crystal & symmetry & system & method & remark & result \\
\hline
Tl4SSe & P-1 & - & DFT-PBEsol & doubtful & lattice constant b 7.053 Å; lattice constant c 7.072 Å \\
(0001) TaRh3 surface & R-3m & 4.4 Å thick film & r²SCAN+SOC & - & density of states within about 0.2 eV of the Fermi level 1.019 states/eV per atom \\
TaIrRh & P63/mmc & (10-10) surface, 3.8 Å film & DFT-HSE06 & - & work function 4.27 eV \\
BeAg2SnS4 & I-4 & - & PET-OMat-S (machine-learned potential) & - & energy of formation -0.45 eV/atom \\
V3C2 & R-3c & - & rev-vdW-DF2 & - & calculated band gap 0.00 eV \\
Ba4Mg2AsO5 & P1 & intermediate pair & HISS & - & calculated widest gap near the Fermi level 2.257 eV; calculated gap between filled and empty levels 2.257 eV \\
Ga5NPAs3 & Imm2 & - & DFT-r2SCAN & - & volume 19.5 Å³/atom \\
HfZrIr2W2 & Imm2 & - & DFT-r2SCAN & doubtful: the cell and its end members may not have kept one structure & energy of mixing from HfZrW4 and HfZrIr4 in the F-43m structure -71.65 meV/atom \\
RbAgCl3 & C2/c & - & SevenNet-l3i5 (machine-learned potential) & doubtful: it relaxed to a cell whose proportions differ from the given one's by over 8% & shear modulus (Hill average) 7.01 GPa; Young's modulus (Hill average) 17.50 GPa; highest zone-centre vibration of the computed cell 286.6 cm⁻¹; Poisson's ratio (Hill average) 0.249; longitudinal speed of sound in a polycrystal 2.697 km/s; transverse speed of sound in a polycrystal 1.559 km/s \\
ZrTiSe2Te2 & P2/m & - & DFT (LDA) & - & lowest optical phonon at the zone centre (negative if imaginary) 25.31 cm⁻¹ \\
Ba2SrCaTe4 & P2/m & As-for-Te substitution (next to 3 Ba, 2 Ca and 1 Sr), x_As = 6.25% & DFT-PBEsol & doubtful: the moment doesn't fit the electron count, so bands are partly filled on this k-mesh & net spin moment of the cell 0.509 μB; largest spin moment on one atom 0.268 μB \\
Mg2Si2P3As & C2 & - & r²SCAN+D4 & - & calculated widest gap near the Fermi level 1.542 eV; calculated gap between filled and empty levels 1.542 eV \\
Ba2ZnIn & - & (110)-cut slab, with a thickness of about 14 Å & HSE03 & - & density of states within about 0.2 eV of the Fermi level 0.789 states/eV per atom \\
LuPb2SbO6 & C2/m & neutral Lu antisite on the Pb site, 30-site supercell, all Δμ = 0 relative to the elemental phases & DFT-r2SCAN & - & defect formation energy -3.37 eV \\
Ga3Al2As3Sb2 & Cm & - & PET-MAD-S 1.6 (machine-learned potential) & without LO-TO splitting & top optical phonon 347 cm-1 \\
InGa6P3Sb4 & Cm & neutral Ga antisite on the P site (site 1 of 3), 42-site supercell, all Δμ = 0 relative to the elemental phases & OFR2 & doubtful: it includes the strain energy of another functional's geometry & defect formation energy 1.20 eV \\